crystal  space group  theory  result
Hf2TaTe2  I4/mmm  r2SCAN+rVV10  spin polarization P of the electric current (P < 0 for minority spin) 0.0 %; root-mean-square band velocity at E_F 5.51 10⁵ m/s; minimum plasma frequency over all directions 2.05 eV; ρλ 22.4 10⁻¹⁶ Ω m²; ρ × λ (best axis) 17.3 10⁻¹⁶ Ω m²; resistivity × electron MFP, worst axis 56.1 10⁻¹⁶ Ω m²
Zr2SnB2  P-6m2, hexagonal  r2SCAN  spin polarization P of the electric current (P < 0 for minority spin) 0.0 %